Calculated properties

| compound | space group | case | method | change in volume [%] |
|---|---|---|---|---|
| cristobalite-type boron arsenate | - | pressurized to 5 GPa | DFT (PBEsol) | -8.234 |
| AlB2-type tantalum diboride | P6/mmm | pressurized to 3 GPa | DFT (PBEsol) | -0.920 |
| epsilon-ZrH2 | I4/mmm | at 10 GPa | DFT (PBEsol) | -6.219 |
| InScN2 | P4/mmm | pressurized to 12 GPa | DFT (PBEsol) | -5.310 |
| anti-CdCl2-type cesium oxide | R-3m | pressurized to 3 GPa | DFT (PBEsol) | -17.15 |
| shandite-type Sn2Ni3S2 | R-3m | pressurized to 2.5 GPa | DFT (PBEsol) | -2.658 |
| layered LiCoO2 | R-3m | at 15 GPa | DFT (PBEsol) | -7.759 |
| A7 antimony | - | pressurized to 1 GPa | DFT (PBEsol) | -2.227 |
| CaC2 (calcium carbide) | I4/mmm | pressurized to 10 GPa | DFT (PBEsol) | -12.10 |
| Co2ZrSi2 | I4/mmm | at 20 GPa | DFT (PBEsol) | -8.010 |
| AgLaSb2 | P4/nmm | pressurized to 4 GPa | DFT (PBEsol) | -5.001 |
| AlB2-type yttrium diboride | - | pressurized to 6 GPa | DFT (PBEsol) | -3.209 |